LAK run on Ni2Co3Si10 (Immm), ε_biax = +1.5% in the (001) plane finished: average DOS within approximately ±0.4 eV of the Fermi level = 0.201 states/eV per atom